ThSi2-type YSi2 (space group I41/amd), Zr substituting for Y, 1 in 10 by rev-vdW-DF2 => density of states within about 0.4 eV of the Fermi level 0.428 states/eV per atom
Zr3Ti5Au2Ag2 (space group Imm2) by r²SCAN => density of states within about 0.4 eV of the Fermi level 0.709 states/eV per atom, energy of mixing from Zr4AuAg and Ti4AuAg in the P4/mmm structure 29.7 meV/atom
monoclinic Ti5NbC6 (space group P2/m), neutral Nb-on-Ti antisite (site 2 of 3), 24-atom cell by TM => density of states within about 0.4 eV of the Fermi level 0.246 states/eV per atom
orthorhombic Bi3Sr2 (space group Pnna) by HSE => density of states within about 0.4 eV of the Fermi level 0.264 states/eV per atom
rhodium, Pb substitutional, 1 in 27 by HSE => density of states within about 0.4 eV of the Fermi level 0.973 states/eV per atom
trigonal VMo3Se3Te5 (space group P3m1), neutral vanadium-on-Se antisite (site 1 of 3), 36-atom cell by r2SCAN+rVV10 (remark: doubtful) => density of states within about 0.4 eV of the Fermi level 0.182 states/eV per atom, spin polarisation near the Fermi level -8.27 %, net spin moment of the cell 2.001 μB, largest spin moment on one atom 2.191 μB
Cr2Hf2C3 (space group P-1) by BEEF-vdW => density of states within about 0.4 eV of the Fermi level 0.572 states/eV per atom
cubic InPd (space group Pm-3m), Bi incorporated on the Pd sublattice, 1 in 16 by v2-sregTM => density of states within about 0.4 eV of the Fermi level 0.337 states/eV per atom
triclinic BiIn10Au4 (space group P-1), neutral interstitial B, 30-atom cell by r²SCAN => density of states within about 0.4 eV of the Fermi level 0.346 states/eV per atom
orthorhombic SnGe2 (space group Pmm2), neutral Ge monovacancy (site 8 of 8), 24-atom cell by r²SCAN => density of states within about 0.4 eV of the Fermi level 0.228 states/eV per atom
AlFe2B2 MAB phase, Ni incorporated on the Fe sublattice, 1 in 10 by GGA-PBEsol => density of states within about 0.4 eV of the Fermi level 0.478 states/eV per atom, spin polarisation near the Fermi level -3.82 %, net spin moment of the cell 9.844 μB, largest spin moment on one atom 1.253 μB
orthorhombic WCrB8 (space group Pmmm) by HSE => density of states within about 0.4 eV of the Fermi level 0.084 states/eV per atom, highest zone-centre vibration of the computed cell 1009 cm⁻¹, energy of mixing from CrB4 and WB4 in the Pnnm structure 28.72 meV/atom
orthorhombic Rh3Mg2Si (space group Cmmm), neutral Mg monovacancy (next to 4 Mg, 8 Rh and 2 Si), 36-atom cell by GGA-PBEsol => density of states within about 0.4 eV of the Fermi level 0.326 states/eV per atom
hexagonal Al3Ni2La (space group P6/mmm) by HISS => density of states within about 0.4 eV of the Fermi level 0.455 states/eV per atom
tetragonal diiron boride (space group I4/mcm), Ti incorporated on the Fe sublattice, 1 in 16 by GGA-PBEsol => density of states within about 0.4 eV of the Fermi level 0.870 states/eV per atom, spin polarisation near the Fermi level -7.33 %, net spin moment of the cell 22.3 μB, largest spin moment on one atom 1.824 μB
Ti4ZnN3 (space group P63/mmc), C substituting for N (site 2 of 2), 5.56% C by HSE => density of states within about 0.4 eV of the Fermi level 0.351 states/eV per atom